Calculated properties

HSE06+D3 predicts that trigonal Se (uniaxial strain ε = -0.75% along [1-100]) (remark: without LO-TO splitting) has an ω$_{max}$(Γ) of 265 1/cm. Measurements on unstrained Se (trigonal, P3121) find a highest zone-centre phonon of 29.5 meV (A1 mode, Raman).
DFT-LDA gives tetragonal SnZnCu$_{2}$Se$_{4}$ (I-42m) (under biaxial strain of -2% in the (110) plane) a strain energy E$_{s}$ of 6.863 meV per atom and a half-trace of the in-plane stress tensor (compression negative) of -2.455 GPa.